crystal & symmetry & system & theory & remark & result & experiment \\
\hline
beta-V$_2$O$_5$ & - & (001) in-plane biaxial strain of +2%, no out-of-plane cell relaxation & HSE06+D3(BJ) & - & calculated band gap 2.72 eV & unstrained V2O5 (Pmmn): band gap 2.3 eV \\
RuNiF$_6$ & R$\bar{3}$ & - & MS-PBEl & - & magnetic moment 0.50 μB per atom & - \\
AlGa3O6 & R3 & +1% biaxial strain in the (0001) plane & GLLB-SC & - & hole mass (harmonic mean over directions) 1.795 m_e & - \\
Au$_3$Cu & I4/mmm & - & LAK & doubtful: it includes the strain energy of another functional's geometry & formation energy 0.04 eV per atom & Au3Cu (phase not stated): formation enthalpy -0.0417 eV/atom (298 K) \\